## Ge2SSe2Sn (space group C2)
HSE results
computed E_gap: 0.2 eV

## ZnCd4S4Se (space group P1), -0.5% uniaxial strain along [010]
HSE results
computed E_gap: 2.1 eV